Computed values

near-interface Ga dangling bond backed by three N, SiO₂ on the polar faces of GaN, 0.7 Å into the GaN from interface 1, the Ga face, (0001), of GaN against SiO2, total charge 0, reaction: among the atoms of Ga-Cl + H2O, a step that breaks Ga-O, Ga-O and Ga-Cl and forms Ga-Cl, Ga-O and Ga-O / RPBE + transition-state theory with a kT/h prefactor (remark: one path at one site in one model; a more direct path may be much lower; not checked against measurements) / log10 of the forward rate per second at 125 °C: -2.8 / log10 of the forward rate per second at 400 °C: 3.9 / log10(reverse rate / 1 s⁻¹) at 125 °C: -6.3 / log10(reverse rate / 1 s⁻¹) at 400 °C: 1.8
near-interface Si dangling bond (back bonds: 2 Si, 1 O) in HfO₂ on Si(001), 0.6 Å into the Si from interface 2, the lower (001) face of Si against HfO2, total charge 0, reaction: among the atoms of Si• + HF, a step that breaks Hf-F and O-Hf and forms Si-F / LC-ωPBE + transition-state theory with a kT/h prefactor (remark: one path at one site in one model; a more direct path may be much lower; the reactants have a lower arrangement; not checked against measurements) / log10 of the forward rate per second at 125 °C: 5.3 / log10 of the forward rate per second at 400 °C: 8.7